{"compound": "In4PAsSb2", "space_group": "Pmm2", "method": "PET-OMat-S+D3(BJ) (machine-learned potential)", "elastic-constant Debye temperature TD [K]": 212.9}
{"compound": "Cs2KInBr4", "space_group": "P2/m", "method": "DFT-PBEsol", "elastic-constant Debye temperature TD [K]": 125.3}